Crystal, System, Functional, Remark, C_Q(¹⁷O) [MHz]
amorphous InGaZnO4 with a low mass density of 4.75 g cm⁻³, "O atom (bonded to 3 In and 1 Ga; 2.63 Å from the defect) at an O vacancy holding one H (charge -1; as H on metal; the missing O was bonded to 3 In; nearest metals In at 2.0 Å, In at 2.2 Å, In at 2.3 Å, Ga at 3.2 Å and Zn at 3.6 Å)", LAK on r2SCAN geometries, "such values missed their lab check; a learned potential made the glass; it may ionize in a larger cell; metals trap two of the electrons, and in HSE06 such forms are almost never as stable as charge +1", 0.90